DFT results

| crystal | symmetry | system | method | result |
|---|---|---|---|---|
| Pd₇Pt₃Fe₂ | C2/m | applied [010]–[100] shear of +5.4% | hybrid DFT (HSE06) | net spin moment 0.90 μ_B/atom |
| NbRu4Ge3 | I4/mmm | - | GAM | formation enthalpy -0.52 eV per atom |